A complex of oxygen-site nitrogen and zirconium-site titanium (NO–TiZr) in monoclinic zirconium(IV) oxide (C1-symmetric defect at the 3-fold O site, q = +2) was studied in DFT (r2SCAN), where its length of the defect's N-O bond equals 1.371 Å and its net spin magnetic moment equals 1 Bohr magnetons.